Computed values

We ran PBEsol on CuCd$_{2}$AlTe$_{4}$ (I-42m) and found that its density ρ is 5.639 g/cm3, its average nearest-neighbour interatomic distance is 2.641 Å, its lattice parameter a is 6.217 Å, its cell length c is 12.58 Å and its Cu-site bond length averaged over the 4 nearest neighbours is 2.577 Å.